free-standing Hf₀.₅Zr₀.₅O₂ slab (parent phase: monoclinic P21/c, orientation: (1̄01), cation layers: 8), Hf and Zr in alternate planes, with 3 × (O replaced by NH) on each face per 35 Å² cell by r2SCAN+rVV10 (remark: not checked against measurements; sensitive to the arrangement of H; the k-mesh can miss a band edge) → IP (average of both sides) 4.79 eV, EA (average of both surfaces) 0.99 eV, calculated band gap (counting any surface states) 3.8 eV
slab model of the antipolar orthorhombic Pbca HfO₂ (001) surface (free-standing, 6 cation layers), indexed on a 10.0 × 5.2 × 5.0 Å cell, in-plane lattice relaxed, with areas as cut, bare by one-shot HSE06 on r2SCAN+rVV10 orbitals and geometries (remark: this method missed its lab check; the k-mesh can miss a band edge) → IP (bulk VBM, average of both sides) 8.62 eV
a free-standing (011) film of 8 cation layers cut from polar orthorhombic (Pca21) ZrO2, polar axis c, with 1 × (F⁻ added on the positive face and O replaced by F on the negative face) per 38 Å² cell by HSE06 on r2SCAN+rVV10 geometries (remark: this method missed its lab check; the k-mesh can miss a band edge) → ionisation energy from the bulk band edge (polarisation's positive face) 9.34 eV, depth of the bulk valence band maximum below the vacuum level of the negative polar face 7.20 eV
8-cation-layer unsupported (100) slab of anatase TiO₂ (space group I41/amd), 2×1 cell, with 2 NH3 taken up on each face per 72 Å² cell by one-shot HSE06 on r2SCAN+rVV10 orbitals and geometries (remark: not checked against measurements; sensitive to the arrangement of H; the k-mesh can miss a band edge) → IP (average of both sides) 6.91 eV